## Ta5Si2B (Fmmm)
PBE results
atomic volume: 15.1 Å³ per atom

## FeRb3F5 (P4/mmm)
r2SCAN+U results
largest atomic magnetic moment: 3.45 Bohr magnetons
magnetization: 0.00 T
ferromagnetic stabilization energy relative to the lowest competing magnetic order: -27 meV per magnetic atom

## IrHfSb (P-62m)
rev-vdW-DF2 results
formation energy: -0.55 eV/atom

## Hf2LaCsO6 (Cmmm)
HSE06 results
calculated minimum direct band gap: 5.16 eV